First-principles data

SrLa2Pd9 [R-3m] by r²SCAN => width of hyperbolic range 0.00 eV, mean interband ε2 from 800 to 2500 nm 34
tetragonal YMg2Cu4 [I4/mmm] by r²SCAN => width of hyperbolic range 0.00 eV, mean interband ε2 from 800 to 2500 nm 37
LaAg2In2 [I4/mmm] by r²SCAN => width of hyperbolic range 0.00 eV, mean interband ε2 from 800 to 2500 nm 27
SrLa4Al5 [P4/mmm] by r²SCAN => width of hyperbolic range 0.00 eV, mean interband ε2 from 800 to 2500 nm 34
monoclinic Nb10Mo [C2/m] by r²SCAN => width of hyperbolic range 0.00 eV, mean interband ε2 from 800 to 2500 nm 24
tetragonal InSn4S5 [I4/m] by r²SCAN => width of hyperbolic range 0.00 eV, mean interband ε2 from 800 to 2500 nm 15
orthorhombic CaScPt [Pnma] by r²SCAN => width of hyperbolic range 0.00 eV, mean interband ε2 from 800 to 2500 nm 28
Mg10Zn3Ga3 [P-62m] by r²SCAN => width of hyperbolic range 0.00 eV, mean interband ε2 from 800 to 2500 nm 82
ThCu2 [P6/mmm] by r²SCAN => width of hyperbolic range 0.00 eV, mean interband ε2 from 800 to 2500 nm 45
Y8Rh3Pt2 [Cmmm] by r²SCAN => width of hyperbolic range 0.00 eV, mean interband ε2 from 800 to 2500 nm 25
tetragonal Mg2HfZr [P4mm] by r²SCAN => width of hyperbolic range 0.00 eV, mean interband ε2 from 800 to 2500 nm 37
Sc4Pt3Sn [R-3m] by r²SCAN => width of hyperbolic range 0.00 eV, mean interband ε2 from 800 to 2500 nm 38
tetragonal CaMg4Sn5 [P4/mmm] by r²SCAN => width of hyperbolic range 0.00 eV, mean interband ε2 from 800 to 2500 nm 35
monoclinic La4NiPt2 [C2/m] by r²SCAN => width of hyperbolic range 0.00 eV, mean interband ε2 from 800 to 2500 nm 37
orthorhombic YZnGa [Immm] by r²SCAN => width of hyperbolic range 0.00 eV, mean interband ε2 from 800 to 2500 nm 23
NiPt2Au [R-3m] by r²SCAN => width of hyperbolic range 0.00 eV, mean interband ε2 from 800 to 2500 nm 41
Au3In2 [P-3m1] by r²SCAN => width of hyperbolic range 0.00 eV, mean interband ε2 from 800 to 2500 nm 42
hexagonal ScZrZn6 [P-6m2] by r²SCAN => width of hyperbolic range 0.00 eV, mean interband ε2 from 800 to 2500 nm 50
Sc2AgSe [Cmcm] by r²SCAN => width of hyperbolic range 0.00 eV, mean interband ε2 from 800 to 2500 nm 30
tetragonal LaMg2GaSn [I4mm] by r²SCAN => width of hyperbolic range 0.00 eV, mean interband ε2 from 800 to 2500 nm 27
V2CoIr [P4/mmm] by r²SCAN => width of hyperbolic range 0.00 eV, mean interband ε2 from 800 to 2500 nm 37
tetragonal ScNiIn5 [P4/mmm] by r²SCAN => width of hyperbolic range 0.00 eV, mean interband ε2 from 800 to 2500 nm 34
tetragonal MoNiRu2 [P4/mmm] by r²SCAN => width of hyperbolic range 0.00 eV, mean interband ε2 from 800 to 2500 nm 79
orthorhombic Y3MgIr3Zn2 [Amm2] by r²SCAN => width of hyperbolic range 0.00 eV, mean interband ε2 from 800 to 2500 nm 38